Formula & Symmetry & System & Method & Remark & Result \\
\hline
unsupported 8-cation-layer HfO2 (201) slab cleaved from the antipolar Pbca phase & - & indexed on a 10.0 × 5.2 × 5.0 Å cell, with 6 H2O taken up on each face per 74 Å² cell & one-shot HSE06 on r2SCAN+rVV10 orbitals and geometries & not checked against measurements; some molecules are loosely bound and turn easily; sensitive to the arrangement of H & ΔIP vs. bare film (bulk VBM reference, mean of both surfaces) 0.27 eV \\
RuTi & Pm-3m & interstitial oxygen (O_i) diffusion, under 1 bar each of H2O and H2, as if the solution stayed dilute and no compound formed & PBEsol + harmonic transition-state theory on rescaled r2SCAN geometries and vibrations & not checked against measurements & base-10 logarithm of the permeability in atoms per meter per second at 100 °C -16.0; base-10 logarithm of the permeability in atoms per meter per second at 400 °C 0.4; base-10 logarithm of the permeability in atoms per meter per second at 800 °C 8.2 \\
amorphous In-Ga-Zn oxide (In:Ga:Zn = 3:1:1) & - & O atom (bonded to 4 In; 3.75 Å from the defect) at interstitial H (charge -1; as a hydroxyl; nearest metals Ga at 2.5 Å, In at 2.6 Å, In at 2.6 Å, Ga at 2.6 Å and In at 3.1 Å) & LAK on r2SCAN geometries & such values missed their lab check; a learned potential made the glass; metals trap two of the electrons, and in HSE06 such forms are almost never as stable as charge +1 & electric quadrupole coupling constant C_Q of the O-17 nucleus 3.09 MHz \\
gaseous BaMe2 & - & name: dimethylbarium & binary-encounter-Bethe (BEB) theory on G0W0 levels//ωB97X-D3(BJ) & not checked against measurements; too low, as an outer core shell is left out & electron energy at the peak of the ionisation cross section 52 eV \\
amorphous mixed oxide of indium, gallium and zinc in the atomic proportions 2:1:3 & - & O atom (bonded to 1 In, 1 Ga and 2 Zn; 3.23 Å from the defect) at an O vacancy (charge 0; the missing O was bonded to 3 In and 1 Zn; nearest metals In at 1.9 Å, Zn at 2.3 Å, In at 2.4 Å, In at 2.5 Å and Zn at 2.8 Å) & LAK on r2SCAN geometries & such values missed their lab check; a learned potential made the glass; it may ionize in a larger cell; the sign means little, as η is near 1 & electric quadrupole coupling constant C_Q of the O-17 nucleus 2.60 MHz \\
Ge(110), with one H on each top Ge atom & - & etch step (*Ge)(*GeH)Ge(OH)2 + H2O(g) → (*Ge)Ge(OH)3 + *GeH2 (H2O breaking the Ge-Ge chain bond; once the site has reacted with 1 H2O), 1.36 nm² cell & r2SCAN+rVV10 & - & transition-state shift in the cell's outward dipole moment, referenced to the surface before the step 0.07 e Å; charge q on the reacting O at the TS geometry by Hirshfeld partitioning -0.19 e; charge q on the reacting H at the TS geometry by Hirshfeld partitioning 0.04 e; μ_⊥(products adsorbed) − μ_⊥(initial surface) per cell, positive toward the vacuum 0.08 e Å \\
H* on Al/Sc-terminated Al3Sc(111) with 8.6 CH3* per nm² & - & 1.16 nm² cell & rev-vdW-DF2 & - & adsorbate net charge from Bader charge analysis -0.77 e; Δφ on adsorption 0.05 eV; top harmonic vibrational frequency of the adsorbed species 1344 cm-1 \\
the aqueous cleavage of the Si-O bond of Si(OH)2F-OSiH3 (a cluster model of SiO2) by HF2⁻ & - & 1 further explicit water, etchant at 1 mol/L, associative path & DLPNO-CCSD(T)/CBS//B3LYP-D4 plus ωB97M-V/SMD solvation & this method missed its lab check; the change with temperature is unreliable; with so few waters the barrier may be far off & per-bond log10 TST rate (rate in s⁻¹) for 1 M etchant at T = 80 °C 6.4 \\
titanium nitride & Fm-3m & unsupported (100) film with a thickness of 1.06 nm, made, 5 atomic layers, with 5.6 F atoms/nm² adsorbed in an ordered layer on the top face, 300 K, current along [001] & DFT-r2SCAN & not checked against measurements & G_ball/W (ΔE_F = -0.2 eV) 12.0 G₀/nm; G_ball/W (ΔE_F = -0.1 eV) 12.4 G₀/nm; G_ball/W (ΔE_F = +0.1 eV) 14.2 G₀/nm; G_ball/W (ΔE_F = +0.2 eV) 14.5 G₀/nm \\
amorphous In-Ga mixed oxide with a molar In-to-Ga ratio of 1:1 & - & O atom (neighbours Ga at 1.83 Å (which has 4 O), In at 2.06 Å (5 O), In at 2.26 Å (5 O); 3.36 Å from the defect) at an O vacancy with one H 3.7 Å away (charge -1; as H on metal; the missing O was bonded to 1 In and 2 Ga; the metals nearest to the vacant site are In at 1.5 Å, In at 2.0 Å, In at 2.4 Å, In at 3.3 Å and Ga at 3.3 Å) & DFT-r2SCAN & not checked against measurements; a learned potential made the glass; it may ionize in a larger cell; metals trap two of the electrons, and in HSE06 such forms are almost never as stable as charge +1; without the cell's charged background, about 0.2 eV higher per unit of positive charge; with the core hole its sign may differ & initial-state chemical shift of the O 1s binding energy from its mean in the defect-free film -0.35 eV; O 1s binding energy shift without final-state effects, relative to the same atom in the absence of the defect -0.45 eV \\
zircon-type hafnium silicate & - & Co_Hf, charge -2, spin 3/2, about Cs symmetry, nucleus: O with 1 Si at 1.60 Å and 1 Hf at 2.04 Å, 2.39 Å from the atom with the most spin & DFT-HSE06 & - & ¹⁷O A_iso -6.70 MHz; anisotropic ¹⁷O hyperfine coupling constant b (A∥ = a + 2b) -1.88 MHz; ¹⁷O nuclear quadrupole coupling e²Qq/h -3.38 MHz; quadrupole asymmetry parameter 0.22; ∫(ρ↑ − ρ↓) dV over the atom's Voronoi cell 0.023 electrons; integrated s spin density inside the atomic PAW sphere 0.002 electrons \\
elementary step AlH2F* + * → AlH2* + F* on Ni2Al3(10-11) with Al termination & - & - & harmonic transition-state theory on r2SCAN+rVV10//rev-vdW-DF2 & the same calculation in rev-vdW-DF2 missed its lab check on barriers & log10 k_fwd (s⁻¹) at 200 °C 9.0; log10 k_fwd (s⁻¹) at 300 °C 9.7; log10 k_fwd (s⁻¹) at 400 °C 10.2; log10(k_rev/s⁻¹) at 300 °C, per site at unit coverages 10.1; log10 γ at 300 °C, γ = reaction probability per gas-surface collision 0.0 \\
reaction SiF3(CH2CH3) + H2O → CH3(CH3) + SiF3(OH) in aqueous solution & - & undissociated molecules at 1 mol/L in pure water, no explicit solvent & ωB97M-V/C-PCM//B3LYP-D4 & checked against only a few measurements & ΔG_rxn at 25 °C -96.9 kJ mol⁻¹ \\
As dangling-bond centre with one As, one Ga and one In neighbour near the interface of Al2O3 and As-terminated In0.5Ga0.5As(001) & - & 1.4 Å into the In0.5Ga0.5As from interface 2, the lower As-terminated (001) face of In0.5Ga0.5As against Al2O3, total charge -1, reaction: As-H → H in one of that atom's back bonds & DFT-r2SCAN & one path at one site in one model; an end point may not be fully relaxed; only H's modes are counted; not checked against measurements & zero-point energy contribution to the forward reaction barrier for hydrogen (¹H) -0.051 eV; ZPE correction to the forward barrier (D) -0.036 eV; zero-point correction to the reverse barrier with hydrogen 0.006 eV; ZPVE correction to the reverse reaction barrier with D 0.004 eV; reaction ZPE change, products minus reactants, with ¹H -0.056 eV; ZPE correction to the reaction energy (D) -0.040 eV \\
amorphous mixed oxide of indium, gallium and zinc in the atomic proportions 1:2:1 & - & Zn atom (bonded to 4 O; 3.55 Å from the defect) at an O vacancy holding one H (charge -1; as H on metal; the missing O was bonded to 1 In, 1 Ga and 1 Zn; nearest metals Ga at 1.8 Å, Zn at 2.1 Å, In at 2.6 Å, Zn at 3.0 Å and Ga at 3.2 Å) & DFT-r2SCAN & such values missed their lab check; a learned potential made the glass; it may ionize in a larger cell; metals trap two of the electrons, and in HSE06 such forms are almost never as stable as charge +1; the sign means little, as η is near 1 & C_Q (e²qQ/h) of ⁶⁷Zn 19.4 MHz; η (EFG) 0.96 \\
solid Fe(C14H16) (C14H16 has SMILES CC(CCc1ccc[cH-]1)c1ccc[cH-]1) & - & molecular crystal, space group P21/c, 4 formula units per primitive cell & rev-vdW-DF2 & - & mean Fe–C bond distance 2.029 Å; shortest non-bonded C...H distance between molecules 2.55 Å; shortest intermolecular H···H distance 2.22 Å; shortest intermolecular C···C distance 3.59 Å; shortest non-bonded Fe...C distance between molecules 4.21 Å \\
the aqueous oxidation of the Si-Ge bond of Si(GeH3)3-GeH3 (a cluster model of SiGe) by peracetic acid with HF & - & 3 further explicit waters, etchant at 1 mol/L, its parts already together, one-step oxidation & ωB97M-V/SMD//B3LYP-D4 & this method missed its lab check & ΔE_el(separated reactants → reactant complex) -32.9 kJ mol⁻¹; electronic energy of the transition state relative to the separated reactants (Si-O forms, Ge-O forms, Si-Ge breaks, O-O breaks and 3 H transfers) 74.9 kJ/mol; E_elec(PC) rel. to isolated reactants -446.9 kJ mol⁻¹ \\
polar o-Hf0.5Zr0.5O2 co-doped with cation-site Sc (3.12%) and anion-site H (1.56%) & - & stress-free, one quasi-random Zr16Hf15ScO63H cell, uniform polarization reversal through the tetragonal structure & DFT-PBEsol & not checked against measurements & activation barrier for ferroelectric switching 57.1 meV per formula unit; energy of the polarization-reversed state with respect to the starting state, for a fixed dopant arrangement 3.8 meV per formula unit; c-axis spontaneous polarization, half the polarization change on switching 53.1 μC/cm² \\
amorphous mixed oxide of indium, gallium and zinc in the atomic proportions 1:3:6 & - & O atom (bonded to 1 In, 1 Ga and 1 Zn; 3.83 Å from the defect) at an O vacancy holding one H (charge +1; as H on metal; the missing O was bonded to 1 In, 1 Ga and 2 Zn; nearest metals Zn at 1.9 Å, Zn at 2.0 Å, Ga at 2.4 Å, In at 2.4 Å and Zn at 2.9 Å) & DFT-r2SCAN & not checked against measurements; a learned potential made the glass; without the cell's charged background, about 0.2 eV higher per unit of positive charge; with the core hole its sign may differ & initial-state chemical shift of the O 1s binding energy from its mean in the defect-free film -0.10 eV; O 1s binding energy shift without final-state effects, relative to the same atom in the absence of the defect -0.05 eV \\
OH-terminated α-cristobalite SiO2(101) with 4.9 single Si-OH groups per nm² & - & band of the symmetric C-H stretch of CH3 bonded to In (2 modes per cell) at the reacting site after the step Hf-O-H* + InMe3 → Hf-O-InMe2* + CH4 (earlier: HfCl4 binds at O-H and loses Cl as HCl, then H2O replaces the grafted group's Cl with OH, releasing HCl (three times)), 1.6 nm² cell & r2SCAN+rVV10 & the product may have lower forms & d_avg of the bonds involved in the stretching mode 1.091 Å; longitudinal Cartesian force constant between the bonded atoms 30.9 eV/Å² \\
bimolecular gas-phase exchange ReCl5 + SiH(CH3)3 → ReHCl4 + SiCl(CH3)3 & - & - & ωB97X-D3(BJ) & - & r(Re–H) for the bond formed in the first product 1.63 Å; MBO(Re–H) for the new bond in the first product 0.94; Hirshfeld charge of Re in the first product 0.43 e; Si-Cl distance (new bond, second product) 2.08 Å; Mayer bond order (MBO) of the newly formed Si–Cl bond in the second product 1.09; Hirshfeld charge on Si in the second product 0.39 e \\
bare GaN(10-10) & - & W atom (bonded to 6 F, and to N of the surface) of intact adsorbed WF6, coverage 1.01 per nm² & r2SCAN ΔSCF on r2SCAN+rVV10 geometries & not checked against measurements; partly dissociated, with a bond stretched by over 18%; less sure, as electrons probably drifted into a level that the hole pulls down; less sure for a transition metal in a compound & W 4f7/2 CLS relative to W coordinated to 6 F in an isolated WF6 molecule -4.54 eV; screening term in ΔE_B(W 4f7/2) relative to W bound to 6 F in WF6(g) -3.03 eV \\
clean Ir(111) single-crystal surface & - & ordered monolayer of the thiol C7H8S (R-SH → RS* + ½ H2, R = benzyl) & r2SCAN+rVV10 on rev-vdW-DF2 geometries & not checked against measurements; a thicker slab probably binds a little more strongly; a small difference, which magnifies errors & incremental reaction energy per added molecule (3.93 → 4.49 nm⁻², negative if exothermic) -1.2 eV; incremental reaction energy per added molecule (4.49 → 5.24 nm⁻², negative if exothermic) -1.9 eV \\
near-interface Si dangling bond (back bonds to two Si, one O) with H added, Hf0.5Zr0.5O2/SiO2 on Si(001) & - & 0.6 Å into the Si from interface 1, the upper (001) face of Si against SiO2 & DFT-r2SCAN & one site in one model; shallow levels aren't counted; a lower structure may be missing & most stable charge state over the full Si bandgap 0.00 e \\
β-Ga2O3 & C2/m & vacancy of Ga next to interstitial H, on the Ga site with 4 O neighbours at a mean 1.84 Å, net spin 1 μB at charge +1 and 2 μB at charge 0, in a metastable form at charge +1 & HISS & may be a broken-symmetry spin state; one charge is never the lowest (negative U); the spin is unsure; the carrier's state changes on the way, so the curve is extrapolated; from an extrapolated curve; such barriers missed their lab check, and real ones can be far lower & E_b,n (classical, CC diagram, q = +1 before capture) 0.89 eV \\
tellurium-doped 2H-MoSe2 (P63/mmc) at a doping level of 3.2×10²⁰ atoms/cm³ (1% Se-site substitution) & - & bulk layered crystal, periodic array of neutral dopants, at the undoped r2SCAN+rVV10 lattice & r2SCAN+rVV10 & not checked against measurements & mean Δa/a_0 (free cell) 0.096 %; c-axis lattice strain upon cell relaxation 0.160 %; basal-plane strain upon cell relaxation 0.064 %; solute lattice expansion coefficient (linear strain per solute number density) 2.97 Å³; theoretical strain-induced band-gap shift (dopant lattice strain only) 0.007 eV \\
tantalum trialuminide & I4/mmm & D022 structure, in biaxial tension in (100), equal strains in the plane, free along its normal & DFT-r2SCAN & - & lowest phonon frequency at 6% biaxial strain (small-supercell wavevectors, translational modes excluded, negative if imaginary) 2.30 THz; lowest phonon frequency at 8% biaxial strain (small-supercell wavevectors, translational modes excluded, negative if imaginary) 0.98 THz \\
free-standing (-111) slab of monoclinic (P21/c) ZrO2 with 6 cation layers & - & 2×1 cell, bare, doped with 2 Y for Zr and 1 O vacancy per 89 Å² cell, dopants in the middle layers & r2SCAN+rVV10 & not checked against measurements & dopant solution energy (bixbyite Y2O3 consumed, monoclinic ZrO2 formed) 0.752 eV per Y; doping-induced change in vacuum-level offset (absolute value) 0.14 eV \\
F-terminated Si(100)-(2×1) (one F per dimer atom) & - & C atom (in C6H15O3Si; bonded to 3 H and C; one of 3 alike) of reacted Si(OEt)4 (split into C6H15FO3Si (with F from the slab, with no bond to the surface) and C2H5O (on Si)), coverage 0.85 per nm² & r2SCAN ΔSCF on r2SCAN+rVV10 geometries & its lab check passed, but had no case like this; other products may be lower & binding energy E_b of the carbon 1s level with respect to the vacuum level of the surface without adsorbates (calibrated to one measured line) 290.26 eV \\
(10-10) surface of AlN with one OH bonded to each outermost aluminum atom and one H to each outermost nitrogen atom & - & etch step *Al + *OH + HI(g) → *Al-I + H2O(g) (HI turning OH into H2O), 0.93 nm² cell & HSE06-D3(BJ)//r2SCAN+rVV10 & not checked against measurements; a higher saddle may lie on the way; no saddle was found; the surface is metastable, as it has a lower form & activation energy E_a referenced to the path's starting point 0.71 eV \\
dissociation of adsorbed CH3CH(CH3)OH into adsorbed CH3CH(CH2)OH and H on N(CH3)2-precovered Mo(110) (4.5 N(CH3)2 per nm²) & - & 1.12 nm² cell & r2SCAN+rVV10//rev-vdW-DF2 & the same calculation in rev-vdW-DF2 missed its lab check on clean surfaces' barriers; the layer rearranges into a higher form than its reference, and a lower one may exist & activation energy from the adsorbed reactant 0.87 eV; transition-state energy relative to the gas-phase reactant 0.50 eV \\
ordered Hf0.5Zr0.5O2 & Pc & (O_i–O_i) defect complex, polar orthorhombic phase, Hf and Zr in alternate (001) planes, charge 0, at a 3-fold site of O, C1 symmetry & RPBE at r2SCAN's lattice & the structure may be metastable in r2SCAN & shortest O–O bond length at the defect 1.466 Å; 2nd shortest O-O bond at the defect site 1.469 Å \\